Computed values

Task: estimate the r2SCAN meta-GGA result for the C_N-Si_B associate in B1 N1 [F-43m] (charge 0) (remark: such values missed their lab check, which had only other elements).
Answer: B 1s core-electron binding energy shift ΔCEBE referenced to defect-free bulk (initial-state model, mean of 3 atoms at a distance of 2.0 Å from the defect centre) -0.96 eV and B 1s core-electron binding energy shift ΔCEBE referenced to defect-free bulk (initial-state model, mean of 2 atoms at a distance of 3.3 Å from the defect centre) 0.25 eV